{"compound": "rhombohedral CrSbF6", "space_group": "R-3", "system": "+3% shear, axes [1-100] and [0001]", "method": "DFT-PBEsol", "maximum local spin moment [μ_B]": 2.507, "energy relative to the unstrained structure [meV atom⁻¹]": 1.480, "shear stress σ_s [GPa]": 1.065}
{"compound": "cubic Mg4SnSiO8", "space_group": "F-43m", "method": "rSCAN", "calculated energy band gap [eV]": 3.98}
{"compound": "rhombohedral Al6GaP4As3", "space_group": "R3m", "method": "DFT-PBEsol", "remark": "without LO-TO splitting", "ω_max(Γ) [cm-1]": 461}
{"compound": "tetragonal intermetallic HfRh2Cu", "space_group": "P4/mmm", "method": "rev-vdW-DF2", "density of states N(E) averaged over approximately E_F ± 0.2 eV [states/eV per atom]": 0.895, "mean Fermi speed [10⁵ m/s]": 2.840}